Simulation summary

Within PBE, the (111) surface of Na2O in Fm-3m (19.2 Å film) is found to have an ionization potential of 2.75 eV. Within PBEsol, Li$_{2}$GaPTe (110) in P4/mmm (10.1 Å film) is found to have a calculated band gap of 0.00 eV. A neutral As vacancy in Ge2As2Te5 in P-3m1 (36-atom cell, from the pure elements) was studied in vdW-DF (remark: doubtful: it includes the strain energy of another functional's geometry), where its defect formation energy equals -0.42 eV. Within PBE, a neutral N-on-C antisite in Zr3CN2 in I4/mmm (30-atom cell, from the pure elements) is found to have a defect formation energy of -1.53 eV. The (010) surface plane of lautite (CuAsS) (3.8 Å film) was studied in PBEsol, where its electron affinity equals 5.00 eV. Within revPBE, GaScO3 in R-3 (remark: doubtful: it includes the strain energy of another functional's geometry) is found to have an energy of formation of -2.47 eV per atom. Within MS2, TiCoSi in P$\bar{6}$2m is found to have a density of states within about 0.4 eV of the Fermi level of 0.649 states/eV per atom. NbMoAlC in P$\bar{6}$m2 was studied in AM05, where its density of states within about 0.4 eV of the Fermi level equals 0.470 states/eV per atom. Within PBEsol, Te substituting for I in Cs2PtIBr3 in Amm2 (1 in 4) is found to have a calculated widest gap near the Fermi level of 0.878 eV and a calculated gap between filled and empty levels of 0.056 eV. Ta substituting for Zr (site 1 of 2) in HfZr2S2Se2Te2 in C2 (1 in 6) was studied in r2SCAN+D3(BJ), where its substitution energy equals 2.32 eV. Within r2SCAN, neutral fluorine in an interstitial position (F$_{i}$) in Ba$_{2}$CaWO$_{6}$ in I4/m (30-atom cell) is found to have a net spin moment of the cell of 1 μB and a largest spin moment on one atom of 0.467 μB. Within PBEsol, FeTi$_{2}$S$_{4}$ in C2/m (remark: doubtful: it includes the strain energy of another functional's geometry) is found to have an energy of formation of -1.26 eV per atom. Within rev-vdW-DF2, SiGeO4 in P-4m2 is found to have a lattice constant a of 2.939 Å. Nb$_{4}$Co$_{4}$SnPb$_{3}$ in P$\bar{4}$3m was studied in PW91 (remark: doubtful: it includes the strain energy of another functional's geometry), where its energy of mixing from NbCoSn and NbCoPb in the F-43m structure equals 0.821 meV/atom. Carbon substituting for nitrogen (C$_{N}$) in Ti$_{2}$InN in P6$_{3}$/mmc (1 in 8) was studied in PBEsol, where its lattice constant a equals 3.069 Å, its lattice constant c equals 13.85 Å, its mean distance from the doped site to its 6 nearest neighbours equals 2.093 Å and its change in volume per atom equals 0.740 %. Sulfur substituting for iodine (S$_{I}$) in a sheet of ZnI$_{2}$ (1 in 24) was studied in r2SCAN, where its net spin moment of the cell equals 1 μB and its largest spin moment on one atom equals 0.457 μB. Within r2SCAN, a neutral vacant nickel site (Va$_{Ni}$) (next to 5 Co, 3 Ge, 3 Ni and 2 Si) in Co$_{2}$Ni$_{2}$SiGe in Pm (24-atom cell) is found to have a density of states within about 0.4 eV of the Fermi level of 0.548 states/eV per atom, a spin polarisation near the Fermi level of -31.19 %, a net spin moment of the cell of 7.668 μB and a largest spin moment on one atom of 1.320 μB. ilmenite LiNbO$_{3}$ (0001) (9.5 Å film) was studied in r2SCAN+rVV10, where its ionization potential equals 7.03 eV. Within PET-OMAD-S (machine-learned potential), Sn$_{2}$GeSeTe$_{2}$ in P3m1 is found to have an elastic constant C44 of 29.67 GPa, a Poisson's ratio (Hill average) of 0.267, a longitudinal speed of sound in a polycrystal of 3.201 km/s, a transverse speed of sound in a polycrystal of 1.804 km/s and an elastic Debye temperature of 197.3 K. Within PBEsol, a two-dimensional crystal of ScSbSeTe$_{2}$ (remark: doubtful) is found to have an ionization potential of 5.03 eV. InAl$_{2}$As$_{3}$ in Imm2 was studied in PET-OMat-S (machine-learned potential), where its volume equals 25.3 Å³ per atom. Ni$_{2}$AsBi (11$\bar{2}$0) in P$\bar{6}$m2 (5.7 Å film) was studied in r2SCAN, where its density of states within about 0.2 eV of the Fermi level equals 0.694 states/eV per atom. Within PBE, Ta$_{3}$B$_{2}$ in P4/mbm is found to have a volume of 12.7 Å³ per atom. Within MACE-MPA-0+D3(BJ) (machine-learned potential), WMo$_{2}$S$_{3}$Se$_{3}$ in Cm is found to have a shear modulus (Hill average) of 43.79 GPa, a Young's modulus (Hill average) of 108.9 GPa and a Poisson's ratio (Hill average) of 0.243. A (111)-oriented slab of SrH$_{2}$ (about 10 Å thick) was studied in HSE06, where its calculated band gap equals 2.59 eV. A two-dimensional crystal of CdI2-type TiTe$_{2}$ (3 layers) was studied in optB86b-vdW, where its density of states within about 0.2 eV of the Fermi level equals 0.486 states/eV per atom. Within LDA, the (010) surface of MgLa2TiO6 in P21/c (8.5 Å film) is found to have an electron affinity of 3.11 eV. Copper substituting for zinc (Cu$_{Zn}$) (site 2 of 4) in Mg$_{2}$Zn$_{4}$S$_{3}$Se$_{3}$ in P3m1 (1 in 12) was studied in r2SCAN, where its lattice constant a equals 3.944 Å, its lattice constant c equals 19.64 Å, its mean distance from the doped site to its 4 nearest neighbours equals 2.362 Å and its change in volume per atom equals -0.603 %. Ca4IBr7 in Cm was studied in PET-OMat-S (machine-learned potential), where its shear modulus (Hill average) equals 10.04 GPa, its Young's modulus (Hill average) equals 26.40 GPa, its highest zone-centre vibration of the computed cell equals 206.5 cm⁻¹, its energy of mixing from CaBr2 and CaI2 in the Pnnm structure equals 5.176 meV/atom, its Poisson's ratio (Hill average) equals 0.315 and its longitudinal speed of sound in a polycrystal equals 3.356 km/s. Ga$_{4}$PAs$_{2}$Sb (010) in Cm (4.1 Å film) was studied in PBE, where its mean distance to the nearest neighbour equals 2.410 Å, its distance between the film's outermost nuclei equals 3.226 Å and its shortest distance between two atoms equals 2.315 Å. Within CHGNet 0.3.0 (machine-learned potential), hcp Ti (0001) (6.8 Å film) is found to have a surface energy of 0.64 J/m². Experimentally, Ti (P63/mmc) has a mean surface energy of 1.7 J/m². Within PBE, Cs$_{2}$PtC$_{2}$ (11$\bar{2}$0) in P$\bar{3}$m1 (8.6 Å film) is found to have a calculated smallest direct gap of 0.891 eV.